{"formula": "TiTaN₂", "sg": "P-3m1", "case": "neutral point defect Ti_Ta, cell size N_atoms = 36", "xc": "AM05", "electronic DOS in a window of about ±0.4 eV centered on the Fermi energy [states/eV per atom]": 0.542}
{"formula": "Si3GeSn2", "sg": "P3m1", "case": "neutral Ge vacancy, 24-atom cell", "xc": "revTPSS", "remark": "doubtful", "electronic DOS in a window of about ±0.4 eV centered on the Fermi energy [states/eV per atom]": 0.289}
{"formula": "TiMoWReS₈", "sg": "Pmm2", "xc": "GFN1-xTB (tight binding)", "remark": "doubtful: it relaxed to a cell whose proportions differ from the given one's by over 8%", "electronic DOS in a window of about ±0.4 eV centered on the Fermi energy [states/eV per atom]": 0.509, "mixing energy relative to TiMo₂ReS₈ and TiW₂ReS₈ in the Pmm2 structure [meV/atom]": -20.91}
{"formula": "IrPdSi₂", "sg": "Pmm2", "xc": "rSCAN", "electronic DOS in a window of about ±0.4 eV centered on the Fermi energy [states/eV per atom]": 0.282}
{"formula": "ScTiN₂", "sg": "Pmmn", "xc": "PBEsol", "electronic DOS in a window of about ±0.4 eV centered on the Fermi energy [states/eV per atom]": 0.300}
{"formula": "C₂Si₃", "sg": "Cm", "case": "point defect B_Si (site 2 of 6), 16.7% B substitution", "xc": "PBEsol", "remark": "doubtful", "electronic DOS in a window of about ±0.4 eV centered on the Fermi energy [states/eV per atom]": 0.143}
{"formula": "Ca₂Pd₃Ge", "sg": "R-3m", "xc": "SCAN", "electronic DOS in a window of about ±0.4 eV centered on the Fermi energy [states/eV per atom]": 0.350}
{"formula": "ZrTiN₂", "sg": "R-3m", "xc": "WC", "electronic DOS in a window of about ±0.4 eV centered on the Fermi energy [states/eV per atom]": 0.387}
{"formula": "Ti₂InN MAX phase", "case": "point defect Zn_In, 1 in every 8 substituted", "xc": "WC", "electronic DOS in a window of about ±0.4 eV centered on the Fermi energy [states/eV per atom]": 0.488}
{"formula": "TaSn₃Se₈", "case": "point defect In_Sn (site 1 of 2) in a sheet, 1 in every 6 substituted", "xc": "r²SCAN", "electronic DOS in a window of about ±0.4 eV centered on the Fermi energy [states/eV per atom]": 0.164}
{"formula": "Hf₂TiCN₂", "sg": "P3m1", "xc": "PBE", "electronic DOS in a window of about ±0.4 eV centered on the Fermi energy [states/eV per atom]": 0.289}
{"formula": "La₃Al₁₁", "sg": "C2/m", "case": "neutral point defect V_Al (10-fold site), cell size N_atoms = 28", "xc": "rev-vdW-DF2", "electronic DOS in a window of about ±0.4 eV centered on the Fermi energy [states/eV per atom]": 0.347}